First-principles data

Cu₃Pt in #221
functional: DFT-LDA
average Fermi velocity: 5.524 10⁵ m/s

SrPd2In in R-3m
functional: r2SCAN+SOC
remark: doubtful
average Fermi velocity: 6.885 10⁵ m/s

SnAg₂ in #139
functional: HSE
remark: doubtful
average Fermi velocity: 11.71 10⁵ m/s

AgMgSr₂ in #123
functional: mBEEF
remark: doubtful
average Fermi velocity: 4.087 10⁵ m/s

Sn₂InCu in #123
functional: HSE
remark: doubtful
average Fermi velocity: 10.78 10⁵ m/s

AuZr₃ in #123
functional: HSE
remark: doubtful
average Fermi velocity: 3.339 10⁵ m/s

InRuSc₂ in #123
functional: GGA-PBEsol
remark: doubtful
average Fermi velocity: 5.356 10⁵ m/s

NiMn₂Cr in #225
functional: r²SCAN
average Fermi velocity: 1.897 10⁵ m/s

Ti₃Te in #221
functional: WC
remark: doubtful
average Fermi velocity: 2.509 10⁵ m/s

RuPt3 in P4/mmm
functional: r2SCAN+SOC
average Fermi velocity: 3.767 10⁵ m/s

ScPo in #194
functional: BEEF-vdW
remark: doubtful
average Fermi velocity: 2.642 10⁵ m/s

In₂Ge in #225
functional: WC
average Fermi velocity: 8.829 10⁵ m/s